Calculated properties

substitutional nitrogen impurity (N_O) in an amorphous oxide of Ga and Zn in the atomic ratio 2:1, on a host O site, original nearest neighbours Ga (1.83 Å), Ga (1.94 Å) and Zn (2.09 Å); HISS (remark: a learned potential made the glass; not checked against measurements, and a related check on crystals missed; one site in one model); V_O filling energy per ½N2 (charge 0 vacant, -1 occupied, ε_F at the CBM, negative if energy is released): -0.70 eV; V_O filling energy per ½N2 (charge +2 vacant, -1 occupied, ε_F at the CBM, negative if energy is released): -2.84 eV
Cl on O's site in amorphous In-Ga-Zn oxide (In:Ga:Zn = 5:1:6), mean over sites; DD-PBE0 (remark: a learned potential made the glass; not checked against measurements); V_O filling energy per ½Cl2 (charge 0 vacant, +1 occupied, ε_F at the CBM, negative if energy is released): -1.42 eV; V_O filling energy per ½Cl2 (charge +2 vacant, +1 occupied, ε_F at the CBM, negative if energy is released): -1.84 eV
substitutional nitrogen impurity (N_O) in an amorphous oxide of In and Zn in the atomic ratio 2:1, on a fourfold-coordinated O site with In neighbors at 2.07, 2.15, 2.23 and 2.52 Å in the defect-free host; HSE06 (relaxed in HSE06) (remark: a learned potential made the glass; not checked against measurements, and a related check on crystals missed; one site in one model); V_O filling energy per ½N2 (charge 0 vacant, -1 occupied, ε_F at the CBM, negative if energy is released): 1.46 eV; V_O filling energy per ½N2 (charge +2 vacant, -1 occupied, ε_F at the CBM, negative if energy is released): 1.16 eV
substitutional fluorine impurity (F_O) in an amorphous oxide of Ga and Zn in the atomic ratio 1:2, on a host O site, original nearest neighbours Ga (1.86 Å), Ga (1.87 Å) and Zn (2.00 Å); DD-PBE0 (remark: a learned potential made the glass; not checked against measurements; one site in one model); V_O filling energy per ½F2 (charge 0 vacant, +1 occupied, ε_F at the CBM, negative if energy is released): -3.48 eV; V_O filling energy per ½F2 (charge +2 vacant, +1 occupied, ε_F at the CBM, negative if energy is released): -5.17 eV
F on O's site in amorphous In-Zn oxide (In:Zn = 1:3), mean over sites; HSE06 (relaxed in HSE06) (remark: a learned potential made the glass; not checked against measurements; the sites that gave a value needn't be typical); V_O filling energy per ½F2 (charge 0 vacant, +1 occupied, ε_F at the CBM, negative if energy is released): -4.54 eV; V_O filling energy per ½F2 (charge +2 vacant, +1 occupied, ε_F at the CBM, negative if energy is released): -4.13 eV
substitutional chlorine impurity (Cl_O) in an amorphous oxide of In and Zn in the atomic ratio 1:5, on a host O site, original nearest neighbours Zn (1.98 Å), Zn (2.01 Å), In (2.16 Å) and In (2.23 Å); r²SCAN (remark: a learned potential made the glass; not checked against measurements; one site in one model); V_O filling energy per ½Cl2 (charge 0 vacant, +1 occupied, ε_F at the CBM, negative if energy is released): -2.87 eV; V_O filling energy per ½Cl2 (charge +2 vacant, +1 occupied, ε_F at the CBM, negative if energy is released): -2.46 eV
substitutional fluorine impurity (F_O) in an amorphous oxide of In and Ga in the atomic ratio 3:1, original O-site coordination: 1 Ga + 3 In at 2.01, 2.07, 2.08 and 2.28 Å, respectively; r²SCAN (remark: a learned potential made the glass; not checked against measurements; one site in one model); V_O filling energy per ½F2 (charge 0 vacant, +1 occupied, ε_F at the CBM, negative if energy is released): -4.26 eV; V_O filling energy per ½F2 (charge +2 vacant, +1 occupied, ε_F at the CBM, negative if energy is released): -3.44 eV
substitutional nitrogen impurity (N_O) in amorphous InGaZnO4 prepared by melt quenching at 3 K/ps, O site coordinated by one Zn (1.96 Å), one Ga (2.02 Å) and two In (2.19, 2.26 Å) in the pristine host; r²SCAN (remark: a learned potential made the glass; not checked against measurements, and a related check on crystals missed; one site in one model); V_O filling energy per ½N2 (charge 0 vacant, -1 occupied, ε_F at the CBM, negative if energy is released): -0.23 eV; V_O filling energy per ½N2 (charge +2 vacant, -1 occupied, ε_F at the CBM, negative if energy is released): 0.71 eV
a-InGaZnO (In:Ga:Zn = 1:3:2) with one O atom replaced by Cl, original O-site coordination: 1 Ga + 3 Zn at 1.89, 1.99, 1.99 and 2.00 Å, respectively; DD-PBE0 (remark: a learned potential made the glass; not checked against measurements; one site in one model; includes a lasting rearrangement of the glass); V_O filling energy per ½Cl2 (charge 0 vacant, +1 occupied, ε_F at the CBM, negative if energy is released): -1.42 eV; V_O filling energy per ½Cl2 (charge +2 vacant, +1 occupied, ε_F at the CBM, negative if energy is released): -1.96 eV
substitutional nitrogen impurity (N_O) in an amorphous oxide of In and Ga in the atomic ratio 1:2, at an O site originally bonded to Ga at 1.79 Å, Ga at 1.83 Å; HSE (remark: a learned potential made the glass; not checked against measurements, and a related check on crystals missed; one site in one model); V_O filling energy per ½N2 (charge 0 vacant, -1 occupied, ε_F at the CBM, negative if energy is released): 0.77 eV; V_O filling energy per ½N2 (charge +2 vacant, -1 occupied, ε_F at the CBM, negative if energy is released): -1.67 eV
a-InGaZnO (In:Ga:Zn = 4:1:1) with one O atom replaced by N, mean value over the sites; DD-PBE0 (remark: a learned potential made the glass; not checked against measurements, and a related check on crystals missed; only 7 of 14 sites gave a value; the sites that gave a value needn't be typical); V_O filling energy per ½N2 (charge 0 vacant, -1 occupied, ε_F at the CBM, negative if energy is released): 0.71 eV
Cl on O's site in amorphous In-Ga-Zn oxide (In:Ga:Zn = 2:1:2), at an O site originally bonded to Ga at 1.94 Å, Zn at 1.98 Å, Zn at 1.99 Å, In at 2.22 Å; HSE (remark: a learned potential made the glass; not checked against measurements; one site in one model); V_O filling energy per ½Cl2 (charge 0 vacant, +1 occupied, ε_F at the CBM, negative if energy is released): -2.16 eV; V_O filling energy per ½Cl2 (charge +2 vacant, +1 occupied, ε_F at the CBM, negative if energy is released): -2.30 eV
a-InGaZnO (In:Ga:Zn = 1:3:6) with one O atom replaced by F, on a fourfold-coordinated O site with Zn neighbors at 1.97, 1.97, 1.98 and 2.07 Å in the defect-free host; HISS (remark: a learned potential made the glass; not checked against measurements; one site in one model); V_O filling energy per ½F2 (charge 0 vacant, +1 occupied, ε_F at the CBM, negative if energy is released): -4.51 eV; V_O filling energy per ½F2 (charge +2 vacant, +1 occupied, ε_F at the CBM, negative if energy is released): -5.57 eV
a-InGaZnO (In:Ga:Zn = 3:1:2) with one O atom replaced by N, O site, defect-free cell: d(O–Ga) = 1.85 Å, d(O–Zn) = 2.02, 2.05 Å, d(O–In) = 2.11 Å; HSE (remark: a learned potential made the glass; not checked against measurements, and a related check on crystals missed; one site in one model); V_O filling energy per ½N2 (charge 0 vacant, -1 occupied, ε_F at the CBM, negative if energy is released): 1.05 eV; V_O filling energy per ½N2 (charge +2 vacant, -1 occupied, ε_F at the CBM, negative if energy is released): 1.65 eV
a-InGaZnO (In:Ga:Zn = 2:3:1) with one O atom replaced by N, O site with Ga–O = 1.87 Å and In–O = 2.12, 2.14 Å before defect formation; DD-PBE0 (remark: a learned potential made the glass; not checked against measurements, and a related check on crystals missed; one site in one model); V_O filling energy per ½N2 (charge 0 vacant, -1 occupied, ε_F at the CBM, negative if energy is released): 0.25 eV; V_O filling energy per ½N2 (charge +2 vacant, -1 occupied, ε_F at the CBM, negative if energy is released): -0.75 eV
a-InGaZnO (In:Ga:Zn = 5:1:3) with one O atom replaced by N, O site coordinated by one Ga (1.92 Å), one Zn (2.14 Å) and two In (2.26, 2.28 Å) in the pristine host; r²SCAN (remark: a learned potential made the glass; not checked against measurements, and a related check on crystals missed; one site in one model); V_O filling energy per ½N2 (charge 0 vacant, -1 occupied, ε_F at the CBM, negative if energy is released): -0.51 eV; V_O filling energy per ½N2 (charge +2 vacant, -1 occupied, ε_F at the CBM, negative if energy is released): 0.23 eV